Task: estimate the DFT-PBEsol result for a W adatom on Ti(0001) (remark: the program warned about an electronic state; functionals disagree on its spin).
Answer: distance to the closest Ti atom at the transition state for the easiest surface hop 2.29 Å, height above the topmost atom of the clean surface at the saddle point of the lowest-barrier hop 1.53 Å and adatom spin moment magnitude (Hirshfeld) at the lowest-barrier hopping saddle point 0.00 μB